Zn₅CdSSe₅ (space group Pm) by DFT (r2SCAN) → electron band mass 0.13 m₀
ThOHF (space group R-3m) by r2SCAN+D3(BJ) → electron band mass 6.01 m₀
CsScO2 (space group P4/nmm) by r2SCAN-L → electron band mass 1.09 m₀
Ba5Au2O8 (space group I4/mmm) by AM05 → electron band mass 0.61 m₀
MoTa₂O₈ (space group Cmm2) by TASK (remark: doubtful) → electron band mass 2.64 m₀
Zn₂BN₂Cl (space group C2/c) by DFT (r2SCAN) → electron band mass 0.38 m₀
AlNaP₂Se₃S₃ (space group P1) by DFT-LDA → electron band mass 0.35 m₀
Ag₃Cs₃P₂ (space group R-3m) by DFT (r2SCAN) (remark: doubtful) → electron band mass 0.35 m₀